First-principles data

Task: estimate the r2SCAN+rVV10 result for a freestanding (010)-oriented antipolar Pbca ZrO2 thin film with a thickness of 6 cation layers (indexed on a 10.1 × 5.3 × 5.1 Å cell, with 2 × (O replaced by NH) on each face per 51 Å² cell) (remark: not checked against measurements).
Answer: percentage change from bulk in the separation of cation layers 1 and 2 (labelled from the surface inwards, mean of upper and lower faces) -5.2 %, percentage change from bulk in the separation of cation layers 2 and 3 (labelled from the surface inwards, mean of upper and lower faces) 0.8 % and percentage change from bulk in the separation of cation layers 3 and 4 (labelled from the surface inwards, mean of upper and lower faces) -0.2 %